Simulation summary

DFT-r2SCAN gives Fe2Pt3Ti (space group Pmmm) a shortest Fe–Fe bond length of 2.56 Å, a first-neighbor distance r(Fe–Pt) of 2.67 Å, a shortest Pt–Pt bond length of 2.71 Å and a first-neighbor distance r(Ti–Pt) of 2.73 Å.

DFT-r2SCAN predicts that CaGa2Mg (space group P4/mmm) has a first-neighbor distance r(Mg–Ga) of 2.86 Å and a first-neighbor distance r(Ca–Ga) of 3.19 Å.